{"compound": "OsSiSe", "space_group": "P21/c", "method": "r²SCAN", "density ρ [g/cc]": 9.88, "energy above the lowest-energy combination of other phases [meV atom⁻¹]": 129, "cohesive energy of the solid [eV per atom]": 5.36}
{"compound": "Ba4FeO5", "space_group": "P4/nmm", "method": "r2SCAN+U", "calculated lowest direct bandgap [eV]": 0.69}
{"compound": "WTaSe4", "space_group": "Pmma", "method": "r2SCAN+rVV10", "remark": "the magnetic order is undecided", "net spin moment [μB/atom]": 0.07}
{"compound": "SnCuPd", "space_group": "Pnma", "method": "r²SCAN", "E_f [eV per atom]": -0.22}